Computed values

NiSe2 [#164] was studied in HSE06+D3(BJ), where its density of states N(E) averaged over approximately EF ± 0.2 eV equals 0.340 states/eV per atom and its Fermi-surface average of vF equals 5.955 10⁵ m/s.
VPt [P4/mmm] (+4.5% biaxial strain in the (100) plane) was studied in PBEsol+SOC, where its density of states N(E) averaged over approximately EF ± 0.2 eV equals 0.856 states/eV per atom and its Fermi-surface average of vF equals 3.906 10⁵ m/s.
Y4ZnSi3 [P4/mmm] (on the lattice of Y4ZnGa3) was studied in HISS, where its density of states N(E) averaged over approximately EF ± 0.2 eV equals 0.635 states/eV per atom.
Within r²SCAN, Lu2PtO2 [#139] (keeping the La2PtO2 lattice) is found to have a density of states N(E) averaged over approximately EF ± 0.2 eV of 0.070 states/eV per atom.